* PtSrAs (100) [I4_1md], 12.8 Å thick: DFT (r2SCAN) surface energy per unit area 1.0 J/m²
* Bi3PS3 [P21/m], (010) surface, 10.2 Å film: DFT (PBEsol) surface energy per unit area 0.6 J/m²
* Zn2La3Sr (101) [P4/mmm], 10.9 Å thick: DFT (r2SCAN) surface energy per unit area 0.8 J/m²
* PuSb [Fm-3m], (001) surface, 9.2 Å film: optB86b-vdW (remark: doubtful: it includes the strain energy of another functional's geometry) surface energy per unit area 0.9 J/m²
* TlAlPo2 [I4/mcm], (101) surface, 10.7 Å film: hybrid DFT (HSE06) surface energy per unit area 0.3 J/m²
* Sn5Te6 (110) [C2/m], 12.4 Å thick: MACE-MPA-0 (machine-learned potential) surface energy per unit area 0.1 J/m²
* CuNi (10-10) [P6_3/mmc], 4.3 Å thick: EAM (force field) surface energy per unit area 2.7 J/m²
* CoIr2Ru3 (10-10) [P-3m1], 6.9 Å thick: DFT (r2SCAN) surface energy per unit area 2.9 J/m²
* Sr4Au2N [I4/mmm], (100) surface, 7.6 Å film: SevenNet-0 (machine-learned potential) surface energy per unit area 0.3 J/m²
* Hf3Sc2N4 (10-11) [P-3m1], 10.8 Å thick: HSE12s (remark: doubtful: it includes the strain energy of another functional's geometry) surface energy per unit area 2.4 J/m²
* SnSr2 (001) [Pnma], 15.0 Å thick: DFT (PBEsol) surface energy per unit area 0.6 J/m²
* HfNb2Mo8 [C2/m], (001) surface, 20.6 Å film: DFT (r2SCAN) surface energy per unit area 3.2 J/m²
* InAgMg2S4 (010) [Cm], 10.1 Å thick: PET-OMat-S (machine-learned potential) surface energy per unit area 0.4 J/m²
* VPd3Cu2 [P4/mmm], (110) surface, 11.6 Å film: DFT (LDA) (remark: doubtful: it includes the strain energy of another functional's geometry) surface energy per unit area 2.4 J/m²
* Zr8N3O2 (110) [C2/m], 16.5 Å thick: DFT (PBEsol) surface energy per unit area 2.0 J/m²
* PdNb2Si2 (100) [P4/mbm], 9.6 Å thick: DFT (r2SCAN) surface energy per unit area 2.5 J/m²